DFT results

## AgHgInTe3 (Cc)
B1WC results
calculated energy gap: 0.53 eV

## CsLiZnTe2 (I-4m2)
DFT-r2SCAN results
electron band mass: 0.22 m_0

## half-Heusler ScNiSb (F-43m)
DFT-PBEsol results
average volume per atom: 18.3 Å³ per atom

## NaCaSbCl6 (P312)
BLYP results
formation energy per atom: -1.89 eV per atom